[DFT-PBE] Cs2AuNbSe4 (Fddd): calculated direct band gap = 1.80 eV
[DD-r2SCANH] KSiBO4 (Cm): bandgap difference (lowest direct − fundamental, DD-r2SCANH) = 0.07 eV
[r2SCAN+U] MnCr2O5 (Cc): max. atomic moment = 2.64 μB, saturation magnetic polarisation J_s = 0.00 T, energy advantage of parallel spin alignment over the best alternative arrangement = -18.4 meV per magnetic atom
[r2SCAN+rVV10] rutile platinic oxide (P42/mnm): crystallographic density D_x = 11.64 g/cm3, energy relative to the most stable decomposition products = 41 meV atom⁻¹, energy of cohesion = 4.57 eV/atom, D(E_F) = 0.26 per eV per atom; vs expt.: PtO2 (P-3m1): density = 10.2 g/cm³